compound  space group  case  method  remark  result
ordered Sn$_{0.125}$Ge$_{0.875}$  Imm2  neutral antisite Ge on the Sn sublattice (Ge$_\text{Sn}$), 32-atom cell, Ge-rich growth conditions  DFT-PBEsol  -  energy of formation 0.13 eV
strontium calcium magnesium phosphide (SrCaMgP$_{2}$)  -  film with its surfaces parallel to the (110) planes, ~8 Å thick, indexed on the ordered crystal's axes  HISS  -  calculated min. direct gap 1.601 eV
palladium gold tin antimonide (PdAuSnSb)  P3m1  (11$\bar{2}$0) face, 8.4-Å-thick slab  DFT (LDA)  -  WF 4.83 eV
palladium tin phosphide (Pd$_{2}$SnP)  Pnma  -  PET-MAD-S 1.6 (machine-learned potential)  -  V/N 17.9 Å³/atom
MnP-type PdSi  Pnma  -  r2SCAN-L  -  density of electronic states g(E) within roughly 0.4 eV on either side of the Fermi level 0.283 states/eV per atom
AuPS$_{2}$  Pm  -  DFT (LDA)  -  CBM effective mass 0.54 m_e
FrRhF6  R-3  (11-20) surface, 12.0 Å film  hybrid DFT (HSE06)  doubtful: the cell isn't fully relaxed  ionization energy 9.00 eV
thallium nickel gallium fluoride (TlNiGaF$_{6}$)  P312  neutral Ni interstitial (Ni$_\text{i}$), 27 atoms per supercell  r2SCAN+rVV10  -  calculated HOMO-LUMO gap 0.513 eV
zirconium aluminum sulfide (Zr$_{3}$AlS)  Cmcm  neutral antisite S on the Al sublattice (S$_\text{Al}$), 30 atoms per supercell, pure elements as reference  DFT-PBEsol  -  energy of formation -1.92 eV
La$_{2}$Ir$_{3}$Hg intermetallic  R$\bar{3}$m  -  r2SCAN+SOC  doubtful: it includes the strain energy of another functional's geometry  ΔH$_{f}$ -0.56 eV/atom
RhCo$_{3}$Al$_{4}$ intermetallic  P4/mmm  neutral H interstitial (H$_\text{i}$), 32 atoms per supercell  vdW-DF-cx  -  maximum local spin moment 0.027 μB
HfCrP  -  (001) film, about 8 Å thick, with Zr for the outermost Hf  mBEEF  -  WF 3.79 eV
Heusler NdCu2In  -  -  LDA+U  -  net magnetic moment μ 0.95 μ_B/atom
TaAu$_{4}$ intermetallic  C2/m  Ti dopant on a Ta site (Ti$_\text{Ta}$), 1 in every 6 substituted  DFT (r2SCAN)  -  density of electronic states g(E) within roughly 0.4 eV on either side of the Fermi level 0.629 states/eV per atom
K2HgTe2  C2/m  (010) surface, 3.5 Å film  r2SCAN+D3(BJ)-ATM  -  conduction band minimum below the vacuum level 2.48 eV
Sr$_{14}$CaMg intermetallic  P4/mmm  neutral antisite Mg on the Sr sublattice (Mg$_\text{Sr}$) (site 3 of 5), 32 atoms per supercell  DFT-PBEsol  -  density of electronic states g(E) within roughly 0.4 eV on either side of the Fermi level 1.288 states/eV per atom